{"formula": "a-C₅₃H₄₀Si₇ (1.927 g/cm3)", "xc": "r2SCAN+rVV10", "remark": "a learned potential made the glass", "pressure [GPa]": 6.1}
{"formula": "a-B₀.₆H₀.₄ (1.435 g/cm3)", "xc": "r2SCAN+rVV10", "remark": "a learned potential made the glass", "pressure [GPa]": 2.7}
{"formula": "a-Si₆₄N₂₁O₇H₈ (at.%, 2.140 g/cm3)", "xc": "r2SCAN+rVV10", "remark": "a learned potential made the glass", "pressure [GPa]": -3.0}
{"formula": "amorphous C45H45B10 at 2.194 g/cm³", "xc": "r2SCAN+rVV10", "remark": "a learned potential made the glass; the glass is under strong stress", "pressure [GPa]": 22.9}
{"formula": "a-C₇₁Si₂₉ (2.052 g/cm3)", "xc": "r2SCAN+rVV10", "remark": "a learned potential made the glass", "pressure [GPa]": -4.3}
{"formula": "amorphous C61Si25H14 at 2.290 g/cm³", "xc": "r2SCAN+rVV10", "remark": "a learned potential made the glass", "pressure [GPa]": 0.5}
{"formula": "a-Si₁₉C₅₃O₉H₁₉ (at.%, 2.348 g/cm3)", "xc": "r2SCAN+rVV10", "remark": "a learned potential made the glass", "pressure [GPa]": 2.5}
{"formula": "a-C₁₂H₂₄N₁₅Si₄₉ (2.322 g/cm3)", "xc": "r2SCAN+rVV10", "remark": "a learned potential made the glass", "pressure [GPa]": 0.0}
{"formula": "amorphous C62Si38 at 2.324 g/cm³", "xc": "r2SCAN+rVV10", "remark": "a learned potential made the glass", "pressure [GPa]": -5.8}
{"formula": "a-Si (2.262 g/cm3)", "xc": "r2SCAN+rVV10", "remark": "a learned potential made the glass", "pressure [GPa]": -0.8}
{"formula": "a-C₀.₈H₀.₂ (2.310 g/cm3)", "xc": "r2SCAN+rVV10", "remark": "a learned potential made the glass", "pressure [GPa]": 7.0}
{"formula": "a-C₈₉Si₁₁ (3.020 g/cm3)", "xc": "r2SCAN+rVV10", "remark": "a learned potential made the glass", "pressure [GPa]": 8.3}
{"formula": "a-N₃₀Si₇₀ (2.607 g/cm3)", "xc": "r2SCAN+rVV10", "remark": "a learned potential made the glass", "pressure [GPa]": -0.4}
{"formula": "amorphous C63Si32H5 at 2.462 g/cm³", "xc": "r2SCAN+rVV10", "remark": "a learned potential made the glass", "pressure [GPa]": -1.0}
{"formula": "a-C₄₀Si₆₀ (2.417 g/cm3)", "xc": "r2SCAN+rVV10", "remark": "a learned potential made the glass", "pressure [GPa]": -7.6}
{"formula": "a-B₁₈C₅H₁₃Si₆₄ (2.414 g/cm3)", "xc": "r2SCAN+rVV10", "remark": "a learned potential made the glass", "pressure [GPa]": 3.1}